Within WC, a neutral Pt interstitial in CaPt2GeSi (P4/nmm) (vs. pure elements, 30 atoms/cell) (remark: doubtful: it includes the strain energy of another functional's geometry) is found to have a formation energy of 1.0 eV.
Within SevenNet-l3i5 (machine-learned potential), a neutral Si vacancy (next to 3 Ge and 1 Si) in Ge3Si4C3 (Cm) (vs. pure elements, 30 atoms/cell) is found to have a formation energy of 0.2 eV.
Within optB88-vdW, a neutral Hg-on-Se antisite (next to 3 Hg and 1 Zn) in CdHg6ZnSe8 (P-42m) (32-atom cell, from the pure elements) (remark: doubtful: it includes the strain energy of another functional's geometry) is found to have a formation energy of 1.4 eV.
Within DFT (PBEsol), neutral C in an interstitial position in α-molybdenum diboride (P6/mmm) (molybdenum-rich, 24 atoms/cell) is found to have a formation energy of 4.9 eV.
Neutral C in an interstitial position in Ti2PdIn (P4/mmm) (vs. pure elements, 32 atoms/cell) was studied in DFT (PBEsol), where its formation energy equals -0.9 eV.
Neutral O in an interstitial position in La4RhPd (P4/mcc) (vs. pure elements, 24 atoms/cell) was studied in MACE-MPA-0 (machine-learned potential), where its formation energy equals -5.3 eV.
Within DFT (PBEsol), a neutral P vacancy in Sr4SbP2 (I-42d) (vs. pure elements, 28 atoms/cell) is found to have a formation energy of 0.3 eV.
Neutral Xe in an interstitial position in Sc3PtZn3Si2 (P31m) (vs. pure elements, 27 atoms/cell) was studied in r2SCAN meta-GGA, where its formation energy equals 10.5 eV.
Neutral S on the Se site (site 1 of 4) in CdHg7S4Se4 (Pm) (vs. pure elements, 32 atoms/cell) was studied in DFT (PBEsol), where its formation energy equals 0.0 eV.
Neutral N in an interstitial position in VNi2Al3 (P4/mmm) (vs. pure elements, 24 atoms/cell) was studied in PET-MAD-S 1.6 (machine-learned potential), where its formation energy equals -2.2 eV.
Neutral Ar in an interstitial position in Ba5SnS6 (C2/m) (vs. pure elements, 36 atoms/cell) was studied in AM05 (remark: doubtful: it includes the strain energy of another functional's geometry), where its formation energy equals 2.3 eV.
A neutral In vacancy (site 3 of 5) in In5AlP3As3 (P1) (vs. pure elements, 24 atoms/cell) was studied in DFT (PBEsol), where its formation energy equals 3.6 eV.
Within DFT (PBEsol), a neutral Y vacancy (14-fold site) in Y9In3O2 (P-3m1) (vs. pure elements, 28 atoms/cell) is found to have a formation energy of 1.4 eV.
A neutral B vacancy in Ru2NiB2 (P4/mbm) (vs. pure elements, 40 atoms/cell) was studied in HSE06 hybrid DFT (remark: doubtful: it includes the strain energy of another functional's geometry), where its formation energy equals 0.8 eV.
A neutral Fe vacancy (next to 4 Fe, 6 Ni and 2 Pd) in Fe6PdNi5 (Cmmm) (36-atom cell, from the pure elements) was studied in DFT (PBEsol), where its formation energy equals 1.8 eV.
Within SCAN+rVV10, neutral Ge on the Si site (next to 1 Ge and 3 Si) in ordered Ge0.25Si0.75 (Pmm2) (germanium-rich, 32 atoms/cell) (remark: doubtful: it includes the strain energy of another functional's geometry) is found to have a formation energy of 0.0 eV.
Within HSE06 hybrid DFT, a neutral Pb interstitial in IrCoPbO6 (P312) (vs. pure elements, 27 atoms/cell) (remark: doubtful: it includes the strain energy of another functional's geometry) is found to have a formation energy of -1.1 eV.
A neutral Si vacancy in Ba3Ga4Si2 (C2/m) (27-atom cell, from the pure elements) was studied in BEEF-vdW (remark: doubtful: it includes the strain energy of another functional's geometry), where its formation energy equals 1.6 eV.
A neutral Ge vacancy (site 1 of 3) in Ti3Nb3Ge4 (Amm2) (vs. pure elements, 40 atoms/cell) was studied in PET-OMat-S (machine-learned potential), where its formation energy equals 2.8 eV.
Within BEEF-vdW, neutral Sc on the Pd site (site 3 of 5) in ScPd14Ag (P4/mmm) (vs. pure elements, 32 atoms/cell) (remark: doubtful: it includes the strain energy of another functional's geometry) is found to have a formation energy of -3.2 eV.
A neutral O vacancy in K2LaRuO6 (Fm-3m) (vs. pure elements, 30 atoms/cell) was studied in MS-PBEl (remark: doubtful: it includes the strain energy of another functional's geometry), where its formation energy equals 0.6 eV.
A neutral In vacancy (site 1 of 2) in In5AlAs6 (P31m) (vs. pure elements, 36 atoms/cell) was studied in r²SCAN+D3(BJ)-ATM (remark: doubtful), where its formation energy equals 3.9 eV.
A neutral S vacancy (site 1 of 4) in TaNb2WS8 (Imm2) (24-atom cell, from the pure elements) was studied in r²SCAN+D3(BJ), where its formation energy equals 3.6 eV.
Within DFT-LDA, a neutral Ca vacancy (site 1 of 3) in Ca5MnSe6 (C2/m) (vs. pure elements, 36 atoms/cell) (remark: doubtful: it includes the strain energy of another functional's geometry) is found to have a formation energy of 5.5 eV.
Within r2SCAN meta-GGA, a neutral O vacancy (site 3 of 3) in K6Fe2O5 (Cm) (vs. pure elements, 26 atoms/cell) (remark: doubtful: the cell isn't fully relaxed) is found to have a formation energy of 5.1 eV.
A neutral Pb vacancy in MgPbSnS3 (P3m1) (24-atom cell, from the pure elements) was studied in r2SCAN meta-GGA, where its formation energy equals 0.8 eV.
A neutral Nb vacancy (next to 4 Ir and 8 Ru) in Nb3Ru7Ir2 (P-4m2) (48-atom cell, from the pure elements) was studied in DFT (PBEsol), where its formation energy equals 4.9 eV.
Within optB88-vdW, a neutral Pt vacancy in MoPtNi2 (I4/mmm) (vs. pure elements, 32 atoms/cell) (remark: doubtful: it includes the strain energy of another functional's geometry) is found to have a formation energy of 2.0 eV.
Within optB88-vdW, a neutral Pd vacancy in Pt2PdGe (Fmmm) (vs. pure elements, 32 atoms/cell) (remark: doubtful: it includes the strain energy of another functional's geometry) is found to have a formation energy of 0.5 eV.
A neutral Ag vacancy in Sr2AgGe2 (C2/m) (30-atom cell, from the pure elements) was studied in WC (remark: doubtful: it includes the strain energy of another functional's geometry), where its formation energy equals 1.0 eV.
A neutral C-on-Ge antisite (site 2 of 7) in Ge7C (Imm2) (32-atom cell, C-rich) was studied in optPBE-vdW (remark: doubtful: it includes the strain energy of another functional's geometry), where its formation energy equals 2.0 eV.
A neutral Mo interstitial in MoSn3S4Te4 (Cm) (vs. pure elements, 24 atoms/cell) was studied in AM05 (remark: doubtful: it includes the strain energy of another functional's geometry), where its formation energy equals -0.2 eV.